{"compound": "NH2NH on I/Mo(110) at an I precoverage of 5.3 atoms/nm²", "system": "1.12 nm² cell", "method": "rev-vdW-DF2", "nearest surface Mo distance from adsorbate N [angstrom]": 2.14, "intra-adsorbate N–H bond length [angstrom]": 1.03, "d_N–N of the adsorbed species [angstrom]": 1.45}